Simulation summary

According to HSE06 hybrid DFT, manganic carbonate (#2) has a calculated energy band gap of 2.5 eV.